1. Pd1 Ti1 Zr1 [I4mm, #107]: PBEsol lowest optical phonon at the zone centre (negative if imaginary) 133.1 cm⁻¹
2. O8 Pb2 Ti3 [C2/m, #12], (110)-oriented surface, 16.0 Å thick film: LDA+U electron affinity 3.00 eV
3. Pt1 Rh2 [I4/mmm, #139], (100)-oriented surface, 5.4 Å thick film: mBEEF (remark: doubtful) density of states within about 0.2 eV of the Fermi level 1.853 states/eV per atom
4. chalcopyrite CuGaTe2 [I-42d], V substituting for Cu, 1 in 10: HSE06 (remark: doubtful) calculated widest gap near the Fermi level 0.603 eV; vs experimental value: undoped CuGaTe2 (chalcopyrite, I-42d): band gap = 1.23 eV
5. In1 Ru3 Ta2 [P4/mmm, #123]: rev-vdW-DF2 density of states within about 0.4 eV of the Fermi level 0.802 states/eV per atom
6. Ba1 La1 Te2 [R3m, #160], neutral antisite La on the Ba sublattice, vs. pure elements, 28 atoms/cell: HSE06 (remark: doubtful: it includes the strain energy of another functional's geometry) formation energy 0.55 eV
7. HfTa5Mo6 [Immm], neutral O interstitial, 24-atom cell, from the pure elements: HSE06 (remark: doubtful: it includes the strain energy of another functional's geometry) formation energy -3.26 eV
8. Rh2Au3Zn4 [P-3m1], (10-10) surface, 7.4 Å film: HSE06 (remark: doubtful) density of states within about 0.2 eV of the Fermi level 0.274 states/eV per atom
9. Ge1 Pt1 Zr2, (010)-oriented film, about 8 Å thick, orientation given in the ordered crystal's axes, with gold in place of the outermost platinum: HSE06 density of states within about 0.2 eV of the Fermi level 0.617 states/eV per atom
10. Bi1 In3 Sn1 [P-1, #2], Sn-site Pb, sublattice concentration 1/6: r²SCAN+rVV10 (remark: doubtful: it includes the strain energy of another functional's geometry) substitution energy -0.12 eV
11. LiNbO3-type MgTiO3 [R3c], (11-20) surface, 5.1 Å film: LDA (remark: doubtful: it includes the strain energy of another functional's geometry) surface energy 1.50 J/m²
12. Ag1 Ni2 Ti2 [P4/mbm, #127]: HSE06 density of states within about 0.4 eV of the Fermi level 0.515 states/eV per atom
13. C4 Hf5 N2 Zr1 [P3m1, #156], neutral antisite C on the N sublattice (site 1 of 2), vs. pure elements, 48 atoms/cell: optB88-vdW (remark: doubtful: it includes the strain energy of another functional's geometry) formation energy 2.02 eV
14. Ag1 Al3 Ti2 [P3m1, #156], (11-20)-oriented surface, 4.4 Å thick film: EAM (force field) surface energy 1.25 J/m²
15. orthorhombic gersdorffite (NiAsS): PBEsol density of states within about 0.4 eV of the Fermi level 0.534 states/eV per atom, shear modulus (Hill average) 66.56 GPa, Young's modulus (Hill average) 170.7 GPa, Poisson's ratio (Hill average) 0.283, longitudinal speed of sound in a polycrystal 5.935 km/s, transverse speed of sound in a polycrystal 3.267 km/s
16. Cd2 Cs2 Cu2 S1 Se3 [Cm, #8]: HSE06 volume 30.2 Å³ per atom